DFT results

Formula; System; Functional; Remark; Result
In dangling bond (backed by two P and one O) with Si in place of the In near the interface of Al2O3 on In-terminated InP(001); 0.3 Å into the InP from interface 2, the lower cation-terminated (001) face of InP against Al2O3; HISS; "one site in one model; one charge is only metastable; the defect moves or rebonds away from this site; the same calculation in HSE06 missed its lab check"; "Fermi level position above the InP VBM where the stable charge state changes between +1 and -2 2.36 eV; Fermi level position above the InP VBM where the stable charge state changes between -1 and -2 2.27 eV"
H interstitial near the interface between HfO2 and In-terminated InP(001); 6.2 Å into the InP from interface 2, the lower cation-terminated (001) face of InP against HfO2, bonded to 1 P at charge +1, bonded to 1 In at charge -1; HSE06 hybrid DFT; "one site in one model; one charge is only metastable; its depth differs with its charge; this method missed its lab check"; "Fermi level position above the InP VBM where the stable charge state changes between +1 and 0 1.67 eV; E_c − E(+1/0), InP -0.35 eV; E(+1/0) − E_V, with E_V of amorphous HfO2 3.19 eV; E_CBM(a-HfO2) − ε(+1/0) 2.36 eV"